{"compound": "TaAgAu2", "space_group": "R3m", "method": "r²SCAN", "permittivity at 633 nm (ε1)": -18, "permittivity at 633 nm (ε2)": 22}
{"compound": "intermetallic Cu8AuAl2", "space_group": "#12", "method": "r²SCAN", "permittivity at 633 nm (ε1)": -13, "permittivity at 633 nm (ε2)": 6.3}
{"compound": "intermetallic La2PtSn3", "space_group": "#25", "method": "r²SCAN", "permittivity at 633 nm (ε1)": 1.2, "permittivity at 633 nm (ε2)": 20}
{"compound": "D022 VPt3", "space_group": "#139", "method": "r²SCAN", "permittivity at 633 nm (ε1)": 1.6, "permittivity at 633 nm (ε2)": 34}